4H-CSi (P63mc, #186), Fe substitutional on C, polytype 4H, Fe relaxed away from the quasi-cubic C position, defect charge +2, 2 unpaired electrons, 1×10²⁰ defects per cm³, phonon scattering by carriers excluded | HSE06 (partly with r²SCAN force constants) + T-matrix and Boltzmann transport (remark: the same calculation in r2SCAN missed its lab check on dopants that give free carriers; the defect's scattering is probably a little low; leaves out scattering by the defect's spin or reorientation; from a small supercell, whose images affect the defect strongly) | mode-averaged phonon-defect scattering rate at 2 THz with only the interatomic force constants (IFCs) perturbed: 0.25 ns⁻¹ | mode-averaged phonon-defect scattering rate at 3 THz with only the interatomic force constants (IFCs) perturbed: 1.4 ns⁻¹ | mode-averaged phonon-defect scattering rate at 4 THz with only the interatomic force constants (IFCs) perturbed: 6.2 ns⁻¹ | mode-averaged phonon-defect scattering rate at 6 THz with only the interatomic force constants (IFCs) perturbed: 83 ns⁻¹ | mode-averaged phonon-defect scattering rate at 8 THz with only the interatomic force constants (IFCs) perturbed: 180 ns⁻¹ | mode-averaged phonon-defect scattering rate at 12 THz with only the interatomic force constants (IFCs) perturbed: 130 ns⁻¹